Task: estimate the PBE0-D3(BJ) result for the gas-phase reaction GaH2(OH) → GaH(OH) + H.
Answer: Ga-H bond distance to the departing ligand in the reactant complex 1.549 Å, sum of Wiberg-Mayer bond orders to the leaving ligand 0.91, relaxed force constant of the bond that breaks 231 N/m, total Bader charge of the departing ligand in the reactant complex -0.38 e and unrelaxed electronic dissociation energy 334 kJ/mol

Q: What does PBE0-D3(BJ) give for the gas-phase reaction GaH2(NMe2) → GaH(NMe2) + H?
A: The Ga-H bond distance to the departing ligand in the reactant complex is 1.546 Å, the sum of Wiberg-Mayer bond orders to the leaving ligand is 0.94, the relaxed force constant of the bond that breaks is 233 N/m, the total Bader charge of the departing ligand in the reactant complex is -0.38 e and the unrelaxed electronic dissociation energy is 347 kJ/mol.

Q: What does PBE0-D3(BJ) give for the gas-phase reaction GaH2(NH2) → GaH(NH2) + H?
A: The Ga-H bond distance to the departing ligand in the reactant complex is 1.545 Å, the sum of Wiberg-Mayer bond orders to the leaving ligand is 0.94, the relaxed force constant of the bond that breaks is 235 N/m, the total Bader charge of the departing ligand in the reactant complex is -0.39 e and the unrelaxed electronic dissociation energy is 347 kJ/mol.